Calculated properties

Within GGA-PBEsol, Ir3MoTi2Hf2 (I-4m2) is found to have a formation energy per atom of -0.77 eV/atom.
GaFeMnMo (P-43m) was studied in GGA-PBEsol, where its formation energy per atom equals -0.14 eV/atom.
Within BEEF-vdW, Os3FeTa12 (I4/mmm) (remark: doubtful: it includes the strain energy of another functional's geometry) is found to have a formation energy per atom of -0.22 eV/atom.
La2Se2HF (P-6m2) was studied in RPA@r²SCAN, where its formation energy per atom equals -2.43 eV/atom.
Within GGA-PBEsol, Sn3ZrS4Te4 (C2) is found to have a formation energy per atom of -0.49 eV/atom.
Within r²SCAN, HfNbSiGe (P21/m) is found to have a formation energy per atom of -0.61 eV/atom.
Within MACE-MPA-0 (machine-learned potential), GaKGeO4 (C2) is found to have a formation energy per atom of -1.96 eV/atom.
AuNiGa2 (P3m1) was studied in PET-OMat-S (machine-learned potential), where its formation energy per atom equals -0.04 eV/atom.
ZnBeSi2As4 (I-42m) was studied in GGA-PBEsol, where its formation energy per atom equals -0.16 eV/atom.
Within PET-MAD-S 1.6 (machine-learned potential), Y5PAs4 (Immm) is found to have a formation energy per atom of -1.84 eV/atom.
Within HSE, Ni2KIO6 (R3) (remark: not the ground state) is found to have a formation energy per atom of -0.94 eV/atom.
Within optB88-vdW, ordered Ti1.5Zr0.5InC (P-3m1) (remark: doubtful: it includes the strain energy of another functional's geometry) is found to have a formation energy per atom of -0.74 eV/atom.
PuSi (Pnma) was studied in SevenNet-0 (machine-learned potential), where its formation energy per atom equals -0.49 eV/atom.
CuNb (P4/mmm) was studied in AM05, where its formation energy per atom equals 0.09 eV/atom.
Within HSE, Ta3Mo5 (Imm2) is found to have a formation energy per atom of -0.17 eV/atom.
Within rev-vdW-DF2, Sn3W2S6Se4 (P3m1) is found to have a formation energy per atom of -0.37 eV/atom.
C4H8N2O4 (C2/m) was studied in r²SCAN (remark: doubtful: it includes the strain energy of another functional's geometry), where its formation energy per atom equals -0.58 eV/atom.
Within GGA-PBEsol, SnCuCl3 (Pm) is found to have a formation energy per atom of -0.78 eV/atom.
AuCuCaGeS4 (C2) was studied in GGA-PBEsol, where its formation energy per atom equals -0.70 eV/atom.
Experimentally, SnSe (Pnma) has a formation enthalpy of -21.5 kcal/mol (298 K). Within MACE-MPA-0 (machine-learned potential), SnSe (I4/mmm) is found to have a formation energy per atom of -0.43 eV/atom.
AlPtV (P63/mmc) was studied in MACE-MPA-0 (machine-learned potential), where its formation energy per atom equals -0.66 eV/atom.
Within MACE-MPA-0 (machine-learned potential), ZnSc2CSn (P4/mmm) is found to have a formation energy per atom of -0.47 eV/atom.
Cu2MgGeTe4 (Amm2) was studied in SevenNet-l3i5 (machine-learned potential), where its formation energy per atom equals -0.25 eV/atom.
Within r²SCAN, Co4VTi3 (P4/mmm) (remark: doubtful: it includes the strain energy of another functional's geometry) is found to have a formation energy per atom of -0.35 eV/atom.